Simulation summary

| Crystal | System | Method | Remark | Principal ¹⁰¹Ru hyperfine coupling constant of smallest magnitude [MHz] | Principal component of the ruthenium-101 hyperfine interaction with the second-largest magnitude [MHz] | Largest-magnitude principal value of the ¹⁰¹Ru hyperfine tensor [MHz] | A_iso,cp(¹⁰¹Ru) [MHz] |
|---|---|---|---|---|---|---|---|
| cubic diamond (C) | Ru_C center, charge +1, spin 1/2, about D2d symmetry, nucleus: Ru with 12 C at 1.82 to 2.58 Å, part of the defect and with the most spin | HSE06 hybrid DFT | transition-metal guests' couplings missed their lab check; the orbital term is left out, and may be large | -30.7 | 71.1 | 71.1 | 19.6 |